Calculated properties

- orthorhombic HfO2 in Pca21, Cu_i defect: DFT-HSE06 nearest-neighbour distance d_NN of Cu (neighbour: O), charge +3 1.78 Å, nearest-neighbour distance d_NN of Cu (neighbour: O), charge +2 1.84 Å, nearest-neighbour distance d_NN of Cu (neighbour: O), charge +1 1.88 Å, nearest-neighbour distance d_NN of Cu (neighbour: O), charge -1 2.01 Å